Computed values

With r2SCAN+U, we obtain for Sr4Mn3O9 (space group Cm) a magnetic moment per atom of 0.00 Bohr magnetons per atom.
With r2SCAN+rVV10, we obtain for cubic SnO2 (space group Pa-3) a magnetic moment per atom of 0.00 Bohr magnetons per atom.
Calculations on KBe2F5 (space group P321) with PBE yield a magnetic moment per atom of 0.00 Bohr magnetons per atom.
With r2SCAN, we obtain for Ca3Fe(SO4)4 (space group Pmm2) (remark: the magnetic order is undecided) a magnetic moment per atom of 0.17 Bohr magnetons per atom.
With r2SCAN, we obtain for RbCdInF6 (space group Ima2) a magnetic moment per atom of 0.00 Bohr magnetons per atom.
With r2SCAN, we obtain for Ti4Nb2HgSn (space group Pmmm) a magnetic moment per atom of 0.00 Bohr magnetons per atom.
With r2SCAN, we obtain for BaCuFeSe3 (space group Ama2) a magnetic moment per atom of 0.00 Bohr magnetons per atom.
Calculations on NaAuO2 (space group C2/m) with r2SCANh yield a magnetic moment per atom of 0.00 Bohr magnetons per atom.
Calculations on NaCu3Te2 (space group R-3m) with r2SCAN yield a magnetic moment per atom of 0.00 Bohr magnetons per atom.
With r2SCAN, we obtain for Ca3Mn2NiSi3 (space group P4/nmm) a magnetic moment per atom of 0.00 Bohr magnetons per atom.
With r2SCAN+rVV10, we obtain for La2MnGaO6 (space group P21/c) a magnetic moment per atom of 0.00 Bohr magnetons per atom.
Calculations on GdCu2I4Br (space group I4/m) with r2SCAN+rVV10 yield a magnetic moment per atom of 0.00 Bohr magnetons per atom.